DFT results

Calculations on Ag substituting for V in Zn3V2O8 (space group Cmce) (1 in 4) with r2SCAN meta-GGA yield a substitution energy E_sub of 12.63 eV.

With DFT (PBEsol), we obtain for Au3InSb2(110) (space group I4/mmm, no. 139) (8.4 Å film) a surface energy σ of 0.45 J m⁻².

With r²SCAN-L, we obtain for a neutral Cu-on-In antisite in CaCuIn (space group P31m) (27-atom cell) an average DOS within approximately ±0.4 eV of the Fermi level of 0.554 states/eV per atom.

With HSE06 hybrid DFT, we obtain for distrontium cerate(010) (space group Pbam, no. 55) (15.4 Å film) a computed min. direct gap of 4.120 eV.